[DFT-r2SCAN] Bi1 Na2 O6 U1 (#14): ΔH_f = -2.24 eV/atom